Formula	Space group	Functional	Remark	Result
Pd2CoNi	P3m1	EAM (force field)	-	elastic stiffness coefficient c44 43.49 GPa; Hill-averaged Poisson ratio 0.357; longitudinal wave speed c_L in a polycrystal 4.766 km/s; v_t (polycrystal) 2.247 km/s; Debye temperature Θ_D from the average sound velocity 318.9 K
AuPdAl2	Fm-3m, No. 225	r²SCAN+rVV10	-	elastic stiffness coefficient c44 76.19 GPa; Hill-averaged Poisson ratio 0.382
ordered Sn0.25Si0.75C	R3m, No. 160	SevenNet-0 (machine-learned potential)	-	elastic stiffness coefficient c44 2.69 GPa; Hill-averaged Poisson ratio 0.329
BeAgAs	P6_3/mmc, No. 194	PBEsol	doubtful	elastic stiffness coefficient c44 22.39 GPa; Hill-averaged Poisson ratio 0.395; longitudinal wave speed c_L in a polycrystal 4.615 km/s; v_t (polycrystal) 1.925 km/s; Debye temperature Θ_D from the average sound velocity 258.5 K
TaSiC2	P3m1, No. 156	PET-MAD-S 1.6 (machine-learned potential)	-	elastic stiffness coefficient c44 86.63 GPa; Hill-averaged Poisson ratio 0.272; longitudinal wave speed c_L in a polycrystal 6.728 km/s; v_t (polycrystal) 3.763 km/s; Debye temperature Θ_D from the average sound velocity 541.1 K
Ga2Au	Fm-3m, No. 225	LDA	-	elastic stiffness coefficient c44 23.94 GPa
ordered CdS0.4Se0.4Te0.2	R3m, No. 160	PET-OMat-S (machine-learned potential)	-	elastic stiffness coefficient c44 13.57 GPa
GeSi2C2Sn	P3m1	SevenNet-l3i5 (machine-learned potential)	-	elastic stiffness coefficient c44 20.63 GPa
Fe4Ni	I4/mmm	PET-OMat-S (machine-learned potential)	-	elastic stiffness coefficient c44 96.76 GPa; Hill-averaged Poisson ratio 0.329
ordered TiS0.5Se1.5	P3m1, No. 156	PBE+D3(BJ)	-	elastic stiffness coefficient c44 5.27 GPa; Hill-averaged Poisson ratio 0.325
ordered LiTa0.5Nb0.5O3	R-3, No. 148	SevenNet-l3i5 (machine-learned potential)	-	elastic stiffness coefficient c44 95.81 GPa; Hill-averaged Poisson ratio 0.244; longitudinal wave speed c_L in a polycrystal 6.593 km/s; v_t (polycrystal) 3.838 km/s; Debye temperature Θ_D from the average sound velocity 569.4 K
Sr3HfMn2O9	P4mm	PET-OMat-S (machine-learned potential)	-	elastic stiffness coefficient c44 85.17 GPa; Hill-averaged Poisson ratio 0.221; longitudinal wave speed c_L in a polycrystal 6.508 km/s; v_t (polycrystal) 3.894 km/s; Debye temperature Θ_D from the average sound velocity 550.6 K
ScDyTe2	R-3m, No. 166	SevenNet-0 (machine-learned potential)	-	elastic stiffness coefficient c44 42.09 GPa; Hill-averaged Poisson ratio 0.341; longitudinal wave speed c_L in a polycrystal 3.536 km/s; v_t (polycrystal) 1.738 km/s; Debye temperature Θ_D from the average sound velocity 192.9 K
Sn2KAsBr2	P-6m2, No. 187	PBEsol	-	elastic stiffness coefficient c44 18.75 GPa; Hill-averaged Poisson ratio 0.318; longitudinal wave speed c_L in a polycrystal 3.196 km/s; v_t (polycrystal) 1.652 km/s; Debye temperature Θ_D from the average sound velocity 177.5 K
AgNi	P-6m2, No. 187	MACE-MPA-0 (machine-learned potential)	-	elastic stiffness coefficient c44 32.80 GPa; Hill-averaged Poisson ratio 0.337; longitudinal wave speed c_L in a polycrystal 4.346 km/s; v_t (polycrystal) 2.157 km/s; Debye temperature Θ_D from the average sound velocity 295.0 K
HgMgSeTe	R3m	PBE	doubtful	elastic stiffness coefficient c44 10.92 GPa; Hill-averaged Poisson ratio 0.352; longitudinal wave speed c_L in a polycrystal 3.119 km/s; v_t (polycrystal) 1.491 km/s; Debye temperature Θ_D from the average sound velocity 156.6 K
ordered Zr0.2Ti0.8N	R-3m, No. 166	PET-OMAD-S (machine-learned potential)	-	elastic stiffness coefficient c44 191.7 GPa; Hill-averaged Poisson ratio 0.254; longitudinal wave speed c_L in a polycrystal 8.819 km/s; v_t (polycrystal) 5.067 km/s; Debye temperature Θ_D from the average sound velocity 783.7 K
MoCaSe2Cl	I-4m2, No. 119	PET-OMat-S (machine-learned potential)	-	elastic stiffness coefficient c44 6.41 GPa; Hill-averaged Poisson ratio 0.390; longitudinal wave speed c_L in a polycrystal 3.651 km/s; v_t (polycrystal) 1.551 km/s; Debye temperature Θ_D from the average sound velocity 173.2 K
Al6SbAs5	P3m1, No. 156	PET-OMat-S (machine-learned potential)	-	elastic stiffness coefficient c44 33.01 GPa
PbGeTi2O6	P4/mmm, No. 123	MACE-MPA-0 (machine-learned potential)	-	elastic stiffness coefficient c44 70.30 GPa
YSc3In3N7	R3m	PET-OMAD-S (machine-learned potential)	-	elastic stiffness coefficient c44 91.32 GPa; Hill-averaged Poisson ratio 0.254; longitudinal wave speed c_L in a polycrystal 7.054 km/s; v_t (polycrystal) 4.050 km/s; Debye temperature Θ_D from the average sound velocity 581.9 K
ordered Cd0.25Zn0.75O	R3m, No. 160	MACE-MPA-0 (machine-learned potential)	-	elastic stiffness coefficient c44 25.05 GPa; Hill-averaged Poisson ratio 0.370; longitudinal wave speed c_L in a polycrystal 5.207 km/s; v_t (polycrystal) 2.368 km/s; Debye temperature Θ_D from the average sound velocity 334.1 K
LiPt	Pm-3m	PBE	-	elastic stiffness coefficient c44 68.04 GPa; Hill-averaged Poisson ratio 0.313; longitudinal wave speed c_L in a polycrystal 3.643 km/s; v_t (polycrystal) 1.901 km/s; Debye temperature Θ_D from the average sound velocity 270.5 K
AlNi6Au	P4/mmm, No. 123	PET-OMat-S (machine-learned potential)	-	elastic stiffness coefficient c44 101.7 GPa; Hill-averaged Poisson ratio 0.330; longitudinal wave speed c_L in a polycrystal 5.252 km/s; v_t (polycrystal) 2.648 km/s; Debye temperature Θ_D from the average sound velocity 387.2 K